Computed values

We ran HISS on an O vacancy occupied by two H in amorphous In-Ga-Zn oxide with In:Ga:Zn = 10:1:1 (electron chemical potential at the CBM, 7 sampled sites that can bind excess electrons) (remark: a learned potential made the glass; not checked against measurements) and found that its fraction of sites with stable charge state +2 is 100 %.